PBEsol ΔSCF on r2SCAN geometries predicts that the H interstitial neighboring a Si-on-La substitution in A-type lanthanum oxide (charge -2, atom: O with 3 La at 2.28 to 2.33 Å, 3.5 Å from the defect) (remark: such values missed their lab check) has an oxygen 1s core-electron binding energy minus its value at the same site in the defect-free lattice of -0.60 eV and a ΔEB(O 1s) relative to the perfect-crystal O site average of -0.47 eV.
LAK ΔSCF on r2SCAN geometries gives an O atom (of a hydroxyl; neighbours Zn at 2.05 Å (which has 4 O), In at 2.16 Å (4 O); H at 0.968 Å; 0.97 Å from the defect) at interstitial H (charge -1; as a hydroxyl; nearest metals Zn at 2.4 Å, Zn at 2.5 Å, In at 2.6 Å, Ga at 2.9 Å and Ga at 3.3 Å) in a-In–Ga–Zn–O with cation ratio In:Ga:Zn = 2:3:1 (remark: a learned potential made the glass; metals trap two of the electrons, and in HSE06 such forms are almost never as stable as charge +1; includes a lasting rearrangement of the glass; without the cell's charged background, about 0.2 eV higher per unit of positive charge) an O 1s BE shift vs. mean O BE of the defect-free film of 0.57 eV.